First-principles data

1. ScInAlN3 (space group P-3m1): r2SCAN lowest zone-center optical phonon frequency (negative if imaginary) 86.22 cm^-1, mean phonon thermal conductivity κph at a temperature of 300 K 8.132 W m-1 K-1, lattice contribution to the thermal conductivity normal to the c axis at 300 K 8.970 W m-1 K-1, direction-averaged lattice contribution to the thermal conductivity at 300 K with every element isotopically pure 8.137 W m-1 K-1
2. Ba4RhAsBrCl (space group P2/m), +2% strain applied along the [010] axis: r2SCAN+D3(BJ) lowest zone-center optical phonon frequency (negative if imaginary) 27.54 cm^-1
3. zinc-blende BP (space group F-43m), +4.5% shear strain between [001] and [110]: r2SCAN lowest zone-center optical phonon frequency (negative if imaginary) 792.8 cm^-1, mean phonon thermal conductivity κph at a temperature of 300 K 444.8 W m-1 K-1, direction-averaged lattice contribution to the thermal conductivity at 300 K with every element isotopically pure 499.2 W m-1 K-1 [lab value: unstrained BP (zincblende, F-43m): thermal conductivity = 4.6 W/(cm K)]
4. Nb3FeRh2 (space group P4/mmm): r2SCAN (remark: doubtful) lowest zone-center optical phonon frequency (negative if imaginary) 68.68 cm^-1